DFT results

CH2CCHCCH2 adsorbed on Al/Sc-terminated Al3Sc(111) by optB88-vdW//rev-vdW-DF2 (remark: the same calculation in rev-vdW-DF2 missed its lab check) → formation energy (against CH4(g) and H2(g)) 5.36 eV
gas-phase dissociative electron attachment e⁻ + InH(OEt) → In(OEt)⁻ + H by r²SCAN-D4//ωB97X-D3(BJ) (remark: not checked against measurements) → thermochemical threshold energy at 0 K 0.71 eV